Calculated properties

| Formula | Space group | Case | Method | Result |
|---|---|---|---|---|
| Mn2RuAl | F-43m, No. 216 | - | r²SCAN | mean Bader charge on manganese atoms 0.32 e; mean Bader charge on ruthenium atoms -2.12 e; mean Bader charge on aluminum atoms 1.48 e |
| MnPtSb | F-43m | - | r²SCAN | number of electrons in occupied 3d states per Mn atom 5.5; mean energy of the filled manganese 3d states measured from the Fermi level -3.11 eV; number of electrons in occupied 5d states per Pt atom 9.1; mean energy of the filled platinum 5d states measured from the Fermi level -3.97 eV; number of electrons in occupied 5s states per Sb atom 1.7; mean energy of the filled antimony 5s states measured from the Fermi level -10.05 eV |
| Ba2Cu2ZrSe5 | C2/m | - | r²SCAN+rVV10 | m_e* 0.48 m_0 |
| Nb6Mo3Rh | P21/m, No. 11 | - | r²SCAN | electronic density of states at the Fermi level N(E_F) 0.63 per eV per atom |
| Bi4MgS7 | Cm | - | r²SCAN+rVV10 | b-axis electron effective mass 0.15 m_0; a-axis electron effective mass 0.25 m_0; m_e* (⊥ ab) 10 m_0 |
| SrAu2F8 | I-4, No. 82 | - | r²SCAN shifted to the HSE06 gap | n_o(589 nm) 1.72; refractive index at 589 nm for light polarized along c 1.58 |
| Ba3RhO6 | C2/m | - | r²SCAN | hole effective mass at 5° from the normal to the bc plane 2.3 m_0; hole effective mass at 5° from the c axis 2.7 m_0; hole eff. mass (b direction) 3.6 m_0 |
| Ag6TiF12 | R-3, No. 148 | - | HSE06 | theoretical energy gap for one spin direction 3.88 eV |
| Nb2Rh3In2 | R-3m, No. 166 | - | r²SCAN | net magnetization 0.11 T; P(E_F) 46 % |
| Ta4Ru5Al | P4/mmm, No. 123 | - | r²SCAN | electronic density of states at the Fermi level N(E_F) 0.61 per eV per atom |
| LaMgNi8B2 | P6/mmm, No. 191 | - | r²SCAN | volume 12.1 A^3/atom |
| LiAcPt2Si2 | P-3m1, No. 164 | - | r²SCAN | ⟨V_Bader⟩(Li) 3.0 Å3; ⟨V_Bader⟩(Ac) 25.5 Å3; ⟨V_Bader⟩(Pt) 25.4 Å3; ⟨V_Bader⟩(Si) 16.3 Å3 |
| YSc3Ni2 | C2/m | - | r²SCAN | L* value 75; a* coordinate in CIELAB color space 1; CIELAB yellow-blue coordinate b* 2; C* value in CIELAB color space 2 |
| CaAgP3O9 | P-1, No. 2 | - | r²SCAN | energy above the ground-state hull 0.0 meV per atom; cohesive energy E_c 5.27 eV atom⁻¹; theoretical density 3.59 g/cc |
| Li2LaAtO6 | R-3, No. 148 | - | r²SCAN shifted to the HSE06 gap | n_o(589 nm) 2.01; refractive index at 589 nm for light polarized along c 2.05 |
| NiIn(BO3)2 | P-1 | - | r²SCAN+U | elastic stiffness C44 73.3 GPa; elastic stiffness C55 72.8 GPa; elastic stiffness C66 103 GPa; elastic stiffness C14 -25.2 GPa; elastic stiffness C15 26.4 GPa; elastic stiffness C16 -17.5 GPa |
| Sr(OH)Cl·2H2O | P4/nmm | - | r²SCAN+rVV10 | first-neighbor distance r(O–H) 0.96 Å; first-neighbor distance r(Sr–O) 2.62 Å; first-neighbor distance r(Sr–Cl) 2.98 Å |
| Y5Ni2Se2 | Cmce | - | r²SCAN | plasma energy 1.87 eV; rms electron group velocity at E_F 2.13 ×10⁵ m/s; interconnect figure of merit ρλ 32.5 ×10⁻¹⁶ Ω m²; smallest principal plasma frequency 1.25 eV; largest principal value of ω_p 2.25 eV; figure of merit ρλ along the optimal transport axis 23.9 ×10⁻¹⁶ Ω m² |
| chromium niobate (CrNbO4) | C2/m, No. 12 | - | r²SCAN+U | elastic stiffness C11 295 GPa; elastic stiffness C12 118 GPa; elastic stiffness C13 101 GPa; elastic stiffness C22 381 GPa; elastic stiffness C23 75.7 GPa; elastic stiffness C33 350 GPa |
| La3Ni2IrZn3 | P-62m, No. 189 | - | r²SCAN | V_zz(La) 8.07 ×10²¹ V/m²; La-site field-gradient asymmetry parameter 0.50; La NQCC (absolute value) 40.2 MHz; highest La NQR frequency 8.39 MHz; V_zz(Ni) 5.44 ×10²¹ V/m²; Ni-site field-gradient asymmetry parameter 0.00 |
| SrNiSb | C2/m, No. 12 | - | r²SCAN+rVV10 | Ni NQCC (absolute value) 8.91 MHz; highest Ni NQR frequency 4.72 MHz; V_zz(Sb) 7.23 ×10²¹ V/m²; Sb-site field-gradient asymmetry parameter 0.03; Sb NQCC (absolute value) 94.9 MHz; highest Sb NQR frequency 28.5 MHz |
| TiCuSn | I4/mmm, No. 139 | - | r²SCAN | real part of the dielectric function at 633 nm -0.51; imaginary part of the dielectric constant at a wavelength of 633 nm 19 |
| La5Ru2In | I4/mcm, No. 140 | Ru-99 Mossbauer data | r²SCAN | Ru Mössbauer isomer shift with respect to ruthenium metal 0.21 mm/s; Ru quadrupole coupling constant -0.17 mm/s; V_zz(Ru) -2.18 ×10²¹ V/m²; Ru-site field-gradient asymmetry parameter 0.89 |
| MnZr6I12 | R-3, No. 148 | - | r²SCAN+rVV10 | V_zz(Mn) 0.11 ×10²¹ V/m²; Mn-site field-gradient asymmetry parameter 0.00; Mn NQCC (absolute value) 0.911 MHz; highest Mn NQR frequency 0.273 MHz; V_zz(Zr) 2.69 ×10²¹ V/m²; Zr-site field-gradient asymmetry parameter 0.45 |
| MgNb2O6 | Pbcn | - | r²SCAN | K/G 1.98; longitudinal sound velocity 7.11 km s⁻¹; shear wave velocity 3.91 km s⁻¹; average acoustic velocity 4.35 km s⁻¹; θ_D 577 K; κ_min 1.6 W/mK |
| Sc2GeP | Cmcm | - | r²SCAN | bulk modulus K 97 GPa |
| LaNiRuSi2 | I-4m2, No. 119 | - | r²SCAN | volume-normalised absorption cross-section of a small spherical particle in water over 400–700 nm 17 μm²/μm³; volume-normalised absorption cross-section of a small spherical particle in water over 700–1350 nm 7.4 μm²/μm³ |
| Ni8PdS8 | Fm-3m, No. 225 | - | r²SCAN | interband part of Im ε(ω) at a photon energy of 0.5 eV 82; interband part of Im ε(ω) at a photon energy of 0.75 eV 24; interband part of Im ε(ω) at a photon energy of 1 eV 10; interband part of Im ε(ω) at a photon energy of 1.25 eV 11; interband part of Im ε(ω) at a photon energy of 1.5 eV 14; interband part of Im ε(ω) at a photon energy of 2 eV 15 |
| Ba2AgPuO6 | C2/m | - | r²SCAN | hole eff. mass (b direction) 2.8 m_0; hole effective mass at 8° from the c axis 3.5 m_0; hole effective mass at 8° from the normal to the bc plane 6.5 m_0 |
| MgCoSi2O6 | C2/c, No. 15 | - | r²SCAN+U | ⟨V_Bader⟩(Mg) 5.0 Å3; ⟨V_Bader⟩(Co) 9.1 Å3; ⟨V_Bader⟩(Si) 2.8 Å3; ⟨V_Bader⟩(O) 14.9 Å3 |
| Rb2HgI4 | P21/m | - | r²SCAN+rVV10 | theoretical E_g (direct) 2.26 eV; theoretical band gap with SOC 2.08 eV |
| Cs2TcBr2Cl4 | C2/m | - | r²SCAN+rVV10 | electron DOS mass m_de 18 m_0; conduction-band effective DOS at room temperature 2e+21 cm^-3; gap to the next-higher conduction band in the same spin channel 0.00 eV; hole mass 6.9 m_0; hole density-of-states effective mass 9.6 m_0; N_v at room temperature 7.5e+20 cm^-3 |